DFT results

At the r²SCAN level, the (101̄0) facet of Y₂Ir₃Ga (space group P6₃/mmc, no. 194) (14.2 Å film) shows an electronic density of states near the Fermi level (within about 0.2 eV) of 0.615 states/eV per atom.

At the PBEsol level, MgRh₄In₃ (space group I4/mmm, no. 139) shows a ΔEf of -0.50 eV/atom.

At the r2SCAN+rVV10 level, a chlorine dopant on a nitrogen site in MoN (molybdenum mononitride) (space group P6₃/mmc, no. 194) (25% Cl) shows an electronic density of states near the Fermi level (within about 0.4 eV) of 0.485 states/eV per atom.

According to HSE06, the (110) facet of AuZn₂Ga (space group P4/mmm, no. 123) (9.8 Å film) has a work function Φ of 4.32 eV.

According to PBEsol, a chlorine dopant on a phosphorus site in SrPdP (space group I4₁md, no. 109) (1 in 10) has a substitutional energy of -0.43 eV.

According to PBEsol, a (110) film of CoPt2Cu (about 8 Å thick, with Rh for the outermost Co) has a theoretical E_gap of 0.00 eV.

At the HSE06 level, the (101) facet of AgAl₈ (space group I4/mmm, no. 139) (10.9 Å film) shows an electronic density of states near the Fermi level (within about 0.2 eV) of 0.391 states/eV per atom.

At the r²SCAN level, a zirconium dopant on an yttrium site in YPdZn₄ (space group F4̄3m, no. 216) (1 in 4) shows a cell length a of 7.258 Å, a mean distance between the dopant and its 16 nearest neighbours of 3.017 Å and a volume change per atom of -1.384 %.

According to r²SCAN, a neutral potassium monovacancy (4-fold site) in K₄BeAs₂ (space group R3̄m, no. 166) (49-atom cell, from the pure elements) has an energy of formation of 1.87 eV.

At the vdW-DF level, BrI (space group Cmcm) shows a volume of 43.2 Å³ per atom.

According to LDA, a neutral Nb-on-W antisite (next to 2 Nb and 6 W) in NbW5Mo2 (space group C2/m) (24-atom cell) has an electronic density of states near the Fermi level (within about 0.4 eV) of 0.479 states/eV per atom.

At the HSE12s level, the (110) facet of Hf₂Mo₂C₃ (space group C2/m, no. 12) (9.0 Å film) shows a theoretical E_gap of 0.00 eV.

At the vdW-DF2 level, a bismuth dopant on a lead site in BaCaPb (space group Pnma, no. 62) (1 in 8) (remark: doubtful) shows a net spin magnetization integrated over the cell of 0.446 Bohr magnetons and a largest local spin magnetic moment μ_spin of 0.007 Bohr magnetons.

According to HSE06, the (110) facet of Hf₃Au₅ (space group P4/mmm, no. 123) (12.4 Å film) (remark: doubtful: it includes the strain energy of another functional's geometry) has a surface energy per unit area of 1.34 J m-2.

At the r²SCAN level, the (100) surface of Nb7Mo (space group I4/mmm) (9.2 Å film) shows a mean NN distance of 2.723 Å, a vertical distance between the film's topmost and bottommost nuclei of 6.890 Å and a minimum atomic pair distance r_min of 2.668 Å.

At the r²SCAN level, AlGa3P2As2 (space group P-1) shows a harmonic mean of the directional hole effective masses of 0.239 m0 and an enthalpy of mixing ΔH_mix from the P21/m end members Ga₂PAs and Al₂PAs of -6.632 meV atom⁻¹.